Calculated properties

F interstitial solute at the Sigma 5 (310) symmetric tilt grain boundary with tilt axis [001] in CsCl-type NiAl (areal solute density 1/0.78 nm⁻²) was studied in PBEsol (remark: not checked against measurements), where its E_seg at the most stable site, relative to a bulk NiAl interstitial site (negative = bound) equals -2.17 eV.